First-principles data

Formula, Theory, Remark, Result
"amorphous aluminum silicon oxynitride (Si/(Al+Si) = 0.44, N/(N+O) = 0.44)", r2SCAN meta-GGA, a learned potential made the glass, εs 8.263
amorphous Ge₀.₃₂As₀.₃₂Se₀.₃₆, r2SCAN+rVV10, a learned potential made the glass; this method failed its lab check; its conductivities tend to be low, Allen-Feldman thermal conductivity at 100 K 0.163 W/m·K; Allen-Feldman thermal conductivity at 150 K 0.175 W/m·K; Allen-Feldman thermal conductivity at 200 K 0.180 W/m·K; Allen-Feldman thermal conductivity at 250 K 0.182 W/m·K; Allen-Feldman thermal conductivity at 400 K 0.185 W/m·K; Allen-Feldman thermal conductivity at 500 K 0.186 W/m·K
amorphous Si₀.₂₅Sb₀.₁₅Se₀.₆, r2SCAN+rVV10, a learned potential made the glass, density ρ 3.84 g/cm3
"amorphous silicon aluminum boron oxynitride (Al/(Si+Al+B) = 0.26, B/(Si+Al+B) = 0.06, N/(N+O) = 0.18)", r2SCAN+rVV10, a learned potential made the glass, ε∞ 2.63; ε(0) 5.85